Calculated properties

Crystal; Space group; System; Theory; Remark; Result
(100) tetragonal CaIr2Ti2 surface; I4/mmm; 6.3-Å-thick slab; r²SCAN+SOC; -; work function 3.81 eV
Rb2Pt3S4; Fmmm; (110) surface, 5.5 Å film; HSE; -; calculated smallest direct gap 1.102 eV
orthorhombic GeO2; Ima2; Cu_i^0 center, Ge-rich limit, 36-atom supercell; r²SCAN+rVV10; -; formation energy 2.67 eV
(110) tetragonal SnTa8 surface; I4/mmm; 13.9-Å-thick slab; MACE-MPA-0 (machine-learned potential); -; surface energy 2.66 J/m²
(010) monoclinic InIr surface; C2/m; 6.7-Å-thick slab; r²SCAN; -; "mean distance to the nearest neighbour 2.685 Å; distance between the film's outermost nuclei 4.874 Å; shortest distance between two atoms 2.623 Å"
trigonal C2N3Nb3Ta2; P3m1; Se_C center (next to 6 Ta), site fraction 1/8; mBEEF; doubtful: it includes the strain energy of another functional's geometry; substitution energy 1.72 eV
cubic Al3Ti; -; Ir_Ti center, Ir doping level: 11.1%; r²SCAN; -; density of states within about 0.4 eV of the Fermi level 0.472 states/eV per atom
CuNb2O6; P-1; (100) surface, 14.6 Å film; GGA-PBEsol; not the ground state; surface energy 0.76 J/m²
orthorhombic Au2CoMn2NNi3; Fmm2; -; HSE; doubtful: it includes the strain energy of another functional's geometry; energy of mixing from Mn2Ni4Au2N and Mn2Co4Au2N in the I4/mmm structure 12.14 meV/atom
Mg2VO4; Fd-3m; -; DFT-LDA; doubtful: it includes the strain energy of another functional's geometry; formation energy -2.90 eV per atom
ZrVSnSe6; Cm; sheet, 1 layer; r²SCAN+D3(BJ); -; "mean distance to the nearest neighbour 2.598 Å; height between the outermost atoms 3.265 Å; lattice constant a 3.649 Å; lattice constant b 19.44 Å"
(001) orthorhombic CdPb2S3 surface; Cmcm; 11.7-Å-thick slab; DFT-LDA; -; electron affinity 3.83 eV